## RhHgPb4 (I422), +1.5% uniaxial strain along [100]
DFT (r2SCAN) results
DOS near E_F (about ±0.2 eV): 0.556 states/eV per atom
elastic strain energy: 0.669 meV/atom
σ_uniaxial (tensile > 0): 0.580 GPa

## TiTaSe4 (Cmmm)
DFT-PBEsol results
DOS near E_F (about ±0.2 eV): 0.519 states/eV per atom

## AgInCuSn (Pmn2_1), +3.6% shear strain between [100] and [010]
WC results
DOS near E_F (about ±0.2 eV): 0.361 states/eV per atom

## Pt2SnTe6 (P-3m1), -3% uniaxial strain along [1-100]
PBE+D3(BJ)-ATM results
DOS near E_F (about ±0.2 eV): 0.462 states/eV per atom
elastic strain energy: 5.373 meV/atom
σ_uniaxial (tensile > 0): -2.061 GPa

## Cu6SnGa (Pmm2)
DFT-PBE results
DOS near E_F (about ±0.2 eV): 0.280 states/eV per atom

## ZrW2MoN4 (P3m1), +2% uniaxial strain along [11-20]
DFT-PBEsol results
DOS near E_F (about ±0.2 eV): 0.373 states/eV per atom
elastic strain energy: 5.906 meV/atom
σ_uniaxial (tensile > 0): 8.923 GPa

## GaBNSb (Pmm2), at 3 GPa
rev-vdW-DF2 results
DOS near E_F (about ±0.2 eV): 0.242 states/eV per atom

## HfVSe4, freestanding sheet
DFT-PBEsol results
DOS near E_F (about ±0.2 eV): 0.457 states/eV per atom
spin polarization near E_F: 73.56 %
highest spin moment of any atom: 1.132 μB

## HfZrSi2 (Pmc2_1), +3.6% shear strain between [001] and [010]
DFT-PBE results
DOS near E_F (about ±0.2 eV): 0.257 states/eV per atom
elastic strain energy: 6.803 meV/atom
shear stress component: 3.446 GPa

## GaB2N2Sb (Cm), at 2 GPa
optB88-vdW results
DOS near E_F (about ±0.2 eV): 0.310 states/eV per atom

## CaGa2 (Fd-3m)
DFT (LDA) results
DOS near E_F (about ±0.2 eV): 0.461 states/eV per atom

## Ta2WMoC4 (Amm2), +3% biaxial strain in the (010) plane
DFT (r2SCAN) results
DOS near E_F (about ±0.2 eV): 0.595 states/eV per atom
average in-plane normal stress (+ tensile, − compressive): 19.77 GPa